{"formula": "Mn_6/β-Si3N4(10-10) with surface NH2 and NH densities of 4.5 and 4.5 nm⁻², respectively", "case": "lowest form found, unreacted with the surface", "xc": "PBEsol", "remark": "the same calculation in r2SCAN+rVV10 missed its lab check; includes a change of depth between the clusters; a cluster changed between flat and heaped in this method; its magnetic state differs between methods; the flat form isn't level", "energy cost of dividing into two surface-bound clusters with 4 and 2 atoms [eV]": 4.83}
{"formula": "a 6-atom Ti cluster on monolayer MoTe2", "case": "lowest form found, unreacted with the surface", "xc": "PBEsol", "remark": "the same calculation in r2SCAN+rVV10 missed its lab check; rests on an intact structure that is metastable against reacting with the surface", "energy cost of dividing into two surface-bound clusters with 4 and 2 atoms [eV]": 3.55}
{"formula": "Mn_6 on bare Si(100)-p(2×2) with tilted (buckled) dimers", "case": "lowest form found, unreacted with the surface", "xc": "r2SCAN+rVV10", "remark": "this method missed its lab check; an atom lies within the surface; includes a change of depth between the clusters; the flat form isn't level", "energy cost of dividing into two surface-bound clusters with 4 and 2 atoms [eV]": 0.73}